PBEsol on HSE06 geometries run on beta-Si3N4 (P63/m), Al on Si's site, charge 0, spin 1/2, about Cs symmetry, nucleus: Si with 4 N at 1.73 to 1.74 Å, 4.25 Å from the atom with the most spin, mean of 2 alike finished: Voronoi spin population of the atom = -0.001 electrons